Simulation summary

BaO8P2Sn [R-3, No. 148] | PBEsol, Reuss's bound at 300 K | Reuss-averaged bulk modulus at 300 K (PBEsol) 48.2 GPa
La3DyC8 [P4/mmm] | PBEsol, Reuss's bound at 300 K | Reuss-averaged bulk modulus at 300 K (PBEsol) 97.9 GPa